Calculated properties

compound  space group  functional  ratio of absorption cross-section to particle volume for a small sphere suspended in water at wavelengths of 400 to 700 nm [μm²/μm³]  ratio of absorption cross-section to particle volume for a small sphere suspended in water at wavelengths of 700 to 1350 nm [μm²/μm³]
Ba2Pt3ZnGa4  P-4m2  r2SCAN  24  5.4
Ca8Au2In  C2/m  r2SCAN  45  5.8
Zr4NbAl3  P4/mmm  r2SCAN  12  3.3
Sr5CaZn6  Cmmm  r2SCAN  37  7.6
SrRh2GeAs  I4mm  r2SCAN  19  5.9
Ru2AlSi  P4/mmm  r2SCAN  11  17
Ti6C3O2  C2/m  r2SCAN  23  5.4
CaMgAg6  Pmm2  r2SCAN  33  1.7
Hf4MnIr2  R-3m  r2SCAN  11  6.4
Yb2InGe2  P4/mbm  r2SCAN  15  5.4
BaYbCdSbP  Cmc21  r²SCAN+rVV10  7.0  2.4
V3B4  Immm  r2SCAN  13  5.3
Sr2NiCuN  P4/mmm  r2SCAN  26  8.1
Zr12TiZn3  P4/mmm  r2SCAN  15  3.6
YSc2Ir9  R-3m  r2SCAN  11  2.9
MgZrMn4  F-43m  r2SCAN  16  4.5